{"formula": "TiTaAl₂", "sg": "No. 139", "xc": "DFT-PBEsol", "resistivity ρ at 300 K [uOhm cm]": 19}
{"formula": "WMoC₂", "sg": "No. 187", "xc": "DFT (r2SCAN)", "resistivity ρ at 300 K [uOhm cm]": 10}
{"formula": "AlAg", "sg": "No. 156", "case": "at the lattice parameters of AlCu", "xc": "DFT-PBEsol", "resistivity ρ at 300 K [uOhm cm]": 6}
{"formula": "barium metal", "sg": "No. 229", "case": "uniaxial [111] strain of +1.2%", "xc": "DFT (r2SCAN)", "resistivity ρ at 300 K [uOhm cm]": 25, "lab value": "unstrained Ba (bcc, Im-3m): resistivity 36 μΩ cm (273 K)"}
{"formula": "fluorite-type AuIn₂", "case": "uniaxial [110] strain of +2%", "xc": "DFT-PBEsol", "resistivity ρ at 300 K [uOhm cm]": 8, "lab value": "unstrained AuIn2 (Fm-3m): resistivity 6.3 μΩ cm (273 K)"}
{"formula": "Ti₂RuMo", "sg": "No. 123", "xc": "DFT (r2SCAN)", "resistivity ρ at 300 K [uOhm cm]": 12}
{"formula": "TaVMoP₃", "sg": "No. 156", "case": "at the lattice parameters of TaNbMoP₃", "xc": "DFT-PBEsol", "resistivity ρ at 300 K [uOhm cm]": 28}
{"formula": "CsCl-type RuTi", "xc": "DFT (r2SCAN)", "resistivity ρ at 300 K [uOhm cm]": 5}
{"formula": "TaMo", "sg": "No. 129", "case": "SL with (m, n) = (4, 4)", "xc": "DFT-PBEsol", "resistivity ρ at 300 K [uOhm cm]": 9}
{"formula": "fluorite-type cobalt disilicide", "case": "uniaxial [001] strain of -0.75%", "xc": "DFT (r2SCAN)", "resistivity ρ at 300 K [uOhm cm]": 9, "lab value": "unstrained CoSi2 (Fm-3m): resistivity 15 μΩ cm (single crystal, 298 K, high residual resistivity from defects)"}
{"formula": "rock-salt LaTe", "sg": "Fm-3m", "case": "at 3 GPa", "xc": "DFT (r2SCAN)", "resistivity ρ at 300 K [uOhm cm]": 25, "lab value": "LaTe (NaCl type, Fm-3m) at ambient pressure: resistivity 50 μΩ cm"}
{"formula": "C15 HfW2", "sg": "Fd-3m", "case": "+0.5% uniaxial strain along [111]", "xc": "DFT-PBEsol", "resistivity ρ at 300 K [uOhm cm]": 11}
{"formula": "Hf₂TiC₂N", "sg": "No. 164", "xc": "DFT-PBEsol", "resistivity ρ at 300 K [uOhm cm]": 11}
{"formula": "B1 yttrium arsenide", "case": "under biaxial strain of -1.5% in the (001) plane", "xc": "DFT (r2SCAN)", "remark": "doubtful", "resistivity ρ at 300 K [uOhm cm]": 29}
{"formula": "famatinite Cu₃SbS₄", "sg": "No. 121", "xc": "DFT-PBEsol", "remark": "doubtful", "resistivity ρ at 300 K [uOhm cm]": 77}
{"formula": "TiNbMoAl", "sg": "No. 216", "case": "at the lattice parameters of TiNbMoRu", "xc": "DFT-PBEsol", "remark": "doubtful", "resistivity ρ at 300 K [uOhm cm]": 35}